[r2SCAN] (1 0 0) Li2TeS3 surface (P2_1/c, No. 14): ionization potential (IP) = 5.7 eV
[r2SCAN] (1 0 0) TaTiO4 surface (I4_1md, No. 109): ionization potential (IP) = 4.3 eV
[r2SCAN+U] (0001) VSiO3 surface (R-3, No. 148): ionization potential (IP) = 3.1 eV
[r2SCAN] (1 1 0) ferroelectric potassium dihydrogen phosphate surface: ionization potential (IP) = 6.8 eV
[r2SCAN] (10-12) HgAs2O6 surface (P-31m, No. 162): ionization potential (IP) = 7.6 eV
[PBEsol] (1 0 0) Nb2NdCsO7 surface (Pmc2_1, No. 26) (remark: 4f levels left out): ionization potential (IP) = 4.4 eV
[r2SCAN] (1 1 0) WLi4O5 surface (I4, No. 79): ionization potential (IP) = 5.9 eV
[r2SCAN+rVV10] (1 0 0) cesium auride surface (Fm-3m, No. 225): ionization potential (IP) = 4.6 eV [measured: CsAu (Pm-3m): ionisation energy = 4 eV (photoemission threshold)]